{"formula": "Zn_Si near the a-SiO2/a-InGaZnO4 interface", "case": "layer: amorphous SiO2, distance from interface 2: 5.7 Å, bonded atoms: 4 O", "xc": "HSE06", "remark": "one site in one model; a metastable level; includes a wider rearrangement of the stack; this method missed its lab check", "(-1/-2) charge transition level above the VBM of amorphous InGaZnO4 [eV]": 2.00, "trap level (-1/-2) below EC of a-InGaZnO4 [eV]": 0.62, "(-1/-2) charge transition level above the VBM of amorphous SiO2 [eV]": 2.79, "trap level (-1/-2) below EC of a-SiO2 [eV]": 4.69}